DFT results

RuAl [Pm$\bar{3}$m], Si diffusion via vacancies, begun from Si on an Ru site and an Ru vacancy, lowest pair configuration with Si relocated to an Al site; r2SCAN meta-GGA; Bader charge of Si (in the lowest state): 0.53 e; magnetic moment of Si (in the lowest state): 0 μB; relaxation volume (in the lowest state): 0.8 Å³; shortest Si-Ru distance (in the lowest state): 2.38 Å; shortest Si-Al distance (in the lowest state): 2.84 Å
As-doped layered hexagonal GaN, held flat, with As on 4.17% of anion sites, unstrained Ga$_{48}$N$_{46}$As$_2$ supercell; HSE06 on r²SCAN+rVV10 geometries (remark: not checked against measurements); energy relative to the wurtzite phase: 514.6 meV per formula unit